DFT results

crystal  symmetry  method  result
AuRuY₄  C2/c, monoclinic  r2SCAN  nearest neighbours (Y–Ru) 2.73 Å; nearest neighbours (Y–Au) 3.00 Å
CuNbSi₂  P4/nmm, tetragonal  r2SCAN  nearest neighbours (Cu–Si) 2.40 Å; nearest neighbours (Si–Si) 2.53 Å; nearest neighbours (Nb–Si) 2.65 Å
SnAcF₇  P2₁, monoclinic  r2SCAN  nearest neighbours (Sn–F) 1.96 Å; nearest neighbours (Ac–F) 2.41 Å
GaRbSiO₄  P31c, trigonal  r2SCAN  nearest neighbours (Si–O) 1.62 Å; nearest neighbours (Ga–O) 1.82 Å; nearest neighbours (Rb–O) 3.02 Å
K4CePa3N8  R-3m  r2SCAN  nearest neighbours (Pa–N) 2.29 Å; nearest neighbours (Ce–N) 2.39 Å; nearest neighbours (K–N) 2.94 Å
Fr3LiPb4  Cmcm  r2SCAN  nearest neighbours (Li–Pb) 3.01 Å; nearest neighbours (Pb–Pb) 3.05 Å; nearest neighbours (Fr–Pb) 3.93 Å
Ga₂AuAgBa  Imm2, orthorhombic  r2SCAN  nearest neighbours (Ag–Ga) 2.61 Å; nearest neighbours (Au–Ga) 2.62 Å; nearest neighbours (Ga–Ga) 2.68 Å; nearest neighbours (Ba–Ag) 3.47 Å
InAuAgSc  F-43m, cubic  r2SCAN  nearest neighbours (Ag–In) 2.91 Å; nearest neighbours (Sc–Ag) 2.91 Å; nearest neighbours (Sc–Au) 2.91 Å
Ga₂Pt₉Fe  P4/mmm, tetragonal  r2SCAN  nearest neighbours (Fe–Pt) 2.74 Å; nearest neighbours (Pt–Pt) 2.74 Å; nearest neighbours (Pt–Ga) 2.76 Å
Ba6Y2Ti4O17  P63/mmc  r2SCAN  nearest neighbours (Ti–O) 1.76 Å; nearest neighbours (Y–O) 2.21 Å; nearest neighbours (Ba–O) 2.52 Å
Sn₅Mn₃Li₄O₁₆  Cm, monoclinic  r2SCAN+U  nearest neighbours (Li–O) 1.79 Å; nearest neighbours (Mn–O) 1.95 Å; nearest neighbours (Sn–O) 2.01 Å
FeRh5Pt2  I4/mmm  r2SCAN  nearest neighbours (Fe–Rh) 2.65 Å; nearest neighbours (Rh–Rh) 2.65 Å; nearest neighbours (Pt–Pt) 2.70 Å
TlMnBr2Cl  P4/mmm  r2SCAN+U+rVV10  nearest neighbours (Mn–Cl) 2.45 Å; nearest neighbours (Mn–Br) 2.66 Å; nearest neighbours (Tl–Br) 3.62 Å
LaAg6Sn6  Immm  r2SCAN  nearest neighbours (Ag–Sn) 2.90 Å; nearest neighbours (Sn–Sn) 2.91 Å; nearest neighbours (La–Sn) 3.31 Å
CeAgCsCl₆  P-31c, trigonal  r2SCAN+rVV10  nearest neighbours (Ce–Cl) 2.64 Å; nearest neighbours (Ag–Cl) 2.72 Å; nearest neighbours (Cs–Cl) 3.42 Å
Ba2CaSn6  P-3m1  r2SCAN  nearest neighbours (Sn–Sn) 3.04 Å; nearest neighbours (Ca–Sn) 3.25 Å; nearest neighbours (Ba–Sn) 3.67 Å
BaSr8  C2/m  r2SCAN  nearest neighbours (Sr–Sr) 4.15 Å; nearest neighbours (Ba–Sr) 4.23 Å
C₁₈H₁₂MnN₂O₄  P-1, triclinic  r2SCAN+rVV10  nearest neighbours (H–C) 1.08 Å; nearest neighbours (C–O) 1.26 Å; nearest neighbours (N–C) 1.34 Å; nearest neighbours (C–C) 1.38 Å; nearest neighbours (Mn–O) 2.05 Å
Ga₂AuRh₃  P4/mmm, tetragonal  r2SCAN  nearest neighbours (Rh–Ga) 2.51 Å; nearest neighbours (Rh–Au) 2.84 Å
CuAgNaF₆  P4₂nm, tetragonal  r2SCAN+U  nearest neighbours (Cu–F) 1.87 Å; nearest neighbours (Ag–F) 2.09 Å; nearest neighbours (Na–F) 2.18 Å
Al₄PtMg  Cmcm, orthorhombic  r2SCAN  nearest neighbours (Pt–Al) 2.49 Å; nearest neighbours (Al–Al) 2.70 Å; nearest neighbours (Mg–Pt) 2.79 Å
VAuAg₂S₄  I-42m, tetragonal  r2SCAN  nearest neighbours (V–S) 2.17 Å; nearest neighbours (Au–S) 2.50 Å; nearest neighbours (Ag–S) 2.52 Å
Ba3Sn2Sb4  C2/c  r2SCAN+rVV10  nearest neighbours (Sn–Sb) 2.77 Å; nearest neighbours (Ba–Sb) 3.45 Å
VRh₂Si  Cmcm, orthorhombic  r2SCAN  nearest neighbours (Rh–Si) 2.44 Å; nearest neighbours (Rh–V) 2.63 Å
SrGa2Br8  C2/m  r2SCAN+rVV10  nearest neighbours (Ga–Br) 2.31 Å; nearest neighbours (Sr–Br) 3.02 Å
SrSn2Se3  Immm  r2SCAN+rVV10  nearest neighbours (Sn–Se) 3.02 Å; nearest neighbours (Sr–Se) 3.04 Å
Tb2Ni2In  P4/mbm  r2SCAN  nearest neighbours (Ni–Ni) 2.46 Å; nearest neighbours (Tb–Ni) 2.81 Å; nearest neighbours (Ni–In) 2.95 Å
Hf₃Lu₄O₁₂  P-1, triclinic  r2SCAN  nearest neighbours (Hf–O) 2.05 Å; nearest neighbours (Lu–O) 2.14 Å
Ba3Ag2In  Cmmm  r2SCAN  nearest neighbours (Ba–Ag) 3.51 Å; nearest neighbours (Ba–In) 3.60 Å
CaAgRbCl₄  P2₁/m, monoclinic  r2SCAN+rVV10  nearest neighbours (Ag–Cl) 2.50 Å; nearest neighbours (Ca–Cl) 2.69 Å; nearest neighbours (Rb–Cl) 3.12 Å
Ca₃Si₄P₆  P2₁/m, monoclinic  r2SCAN  nearest neighbours (Si–P) 2.22 Å; nearest neighbours (Ca–P) 2.85 Å
SnCuYSe₃  P2₁/m, monoclinic  r2SCAN  nearest neighbours (Cu–Se) 2.45 Å; nearest neighbours (Sn–Se) 2.79 Å; nearest neighbours (Y–Se) 2.86 Å